Computed values

compound	space group	case	theory	remark	result
rhombohedral C2HfN3Ti4	R3m, #160	-	HSE06	-	DOS near E_F (about ±0.4 eV) 0.261 states/eV per atom
Mg2VO4	Fd-3m	Li substituting for V, 25% Li	PBEsol	-	DOS near E_F (about ±0.4 eV) 0.108 states/eV per atom; net spin magnetisation per cell 0.000 μB; largest on-site spin moment 0.000 μB
tetragonal AlCoIrPt	P4mm, #99	Ge atom occupying an Al lattice site (Ge_Al), 12.5% Ge substitution	r2SCAN	-	DOS near E_F (about ±0.4 eV) 0.499 states/eV per atom; spin polarization near the Fermi level -38.55 %; net spin magnetisation per cell 20.79 μB; largest on-site spin moment 2.206 μB
tetragonal HfRh9Sc2	P4/mmm, #123	Zr atom occupying a Sc lattice site (Zr_Sc), on 1 of 8 sublattice sites	HSE06	-	DOS near E_F (about ±0.4 eV) 0.594 states/eV per atom
tetragonal CuPZr4	P4/mcc, #124	neutral antisite P on the Cu sublattice (P_Cu), 24-atom supercell	optB88-vdW	-	DOS near E_F (about ±0.4 eV) 0.859 states/eV per atom
hexagonal AsBiZr2	P63/mmc, #194	Cd atom occupying a Bi lattice site (Cd_Bi), on 1 of 8 sublattice sites	r²SCAN+SOC	-	DOS near E_F (about ±0.4 eV) 0.446 states/eV per atom
rhombohedral As2CaTa	R-3m, #166	Si atom occupying an As lattice site (Si_As), on 1 of 14 sublattice sites	HSE06	-	DOS near E_F (about ±0.4 eV) 0.364 states/eV per atom
monoclinic IrLaO5	C2/c, #15	N atom occupying an O lattice site (N_O) (site 1 of 3), 5% N substitution	HISS	-	DOS near E_F (about ±0.4 eV) 0.002 states/eV per atom; net spin magnetisation per cell 5 μB; largest on-site spin moment 1.062 μB
Ti4Pt3	R-3	Mo substituting for Ti (site 2 of 3), 1 in 16	HSE03	-	DOS near E_F (about ±0.4 eV) 0.673 states/eV per atom
rhombohedral LaPSY	R3m, #160	Cl atom occupying a S lattice site (Cl_S), on 1 of 7 sublattice sites	PBEsol	-	DOS near E_F (about ±0.4 eV) 0.363 states/eV per atom
LaBiRu2O6	R3	Pb substituting for Bi, 1 in 4	r2SCAN	doubtful: the average over energy may be far from the value at the Fermi level itself, and can even change the other way	DOS near E_F (about ±0.4 eV) 0.722 states/eV per atom
MnCoPd3Ni3	P4mm	Ti substituting for Mn, 1 in 4	r2SCAN	-	DOS near E_F (about ±0.4 eV) 0.780 states/eV per atom; spin polarization near the Fermi level -53.42 %; net spin magnetisation per cell 30.51 μB; largest on-site spin moment 3.874 μB
monoclinic CN5Ta5W	Pm, #6	neutral vacant N site (Va_N) (site 1 of 5), 24-atom supercell	PBEsol	-	DOS near E_F (about ±0.4 eV) 0.249 states/eV per atom
rhombohedral Mg4PdZn2	R-3m, #166	Mn atom occupying a Mg lattice site (Mn_Mg) (7-fold site), on 1 of 16 sublattice sites	HSE06	-	DOS near E_F (about ±0.4 eV) 0.291 states/eV per atom; spin polarization near the Fermi level -3.36 %; net spin magnetisation per cell 4.552 μB; largest on-site spin moment 4.505 μB
orthorhombic Ag8Ba3	Immm, #71	Pd atom occupying an Ag lattice site (Pd_Ag) (site 3 of 4), 12.5% Pd substitution	HSE06	-	DOS near E_F (about ±0.4 eV) 0.320 states/eV per atom
orthorhombic Ba2Ge3PdZn4	C222, #21	In atom occupying a Zn lattice site (In_Zn) (site 1 of 3), on 1 of 12 sublattice sites	TM	-	DOS near E_F (about ±0.4 eV) 0.280 states/eV per atom
hexagonal TaW2	P63/mmc, #194	-	PBEsol	-	DOS near E_F (about ±0.4 eV) 0.819 states/eV per atom
trigonal Hf2SSe5Ta	P3m1, #156	-	rVV10	-	DOS near E_F (about ±0.4 eV) 0.293 states/eV per atom
orthorhombic As3Ba2BiPd4	C222, #21	Cu atom occupying a Pd lattice site (Cu_Pd) (site 2 of 3), on 1 of 12 sublattice sites	r²SCAN+SOC	-	DOS near E_F (about ±0.4 eV) 0.496 states/eV per atom
rhombohedral BaMgPdZn	R3m, #160	neutral interstitial Pd (Pd_i), 32-atom supercell	r2SCAN	-	DOS near E_F (about ±0.4 eV) 0.507 states/eV per atom
tetragonal Cu2GaMn	P4/mmm, #123	In atom occupying a Ga lattice site (In_Ga), on 1 of 8 sublattice sites	r²SCAN+rVV10	-	DOS near E_F (about ±0.4 eV) 0.374 states/eV per atom; spin polarization near the Fermi level -0.08 %; net spin magnetisation per cell 0.103 μB; largest on-site spin moment 3.661 μB
cubic Al2FeMn	Fm-3m, #225	neutral vacant Al site (Va_Al), 32-atom supercell	HSE06	-	DOS near E_F (about ±0.4 eV) 0.291 states/eV per atom; spin polarization near the Fermi level -11.59 %; largest on-site spin moment 3.776 μB
NiAuAgIn2	P3m1	neutral Ag interstitial, 30-atom cell	HSE12	-	DOS near E_F (about ±0.4 eV) 0.363 states/eV per atom
hexagonal S8TaV2W	P-6m2, #187	-	LDA	-	DOS near E_F (about ±0.4 eV) 0.514 states/eV per atom; spin polarization near the Fermi level -5.37 %; largest on-site spin moment 0.533 μB